{"formula": "O8ThTi3", "sg": "P2/c, no. 13", "xc": "HSE06 hybrid DFT", "E_f [eV per atom]": -3.38}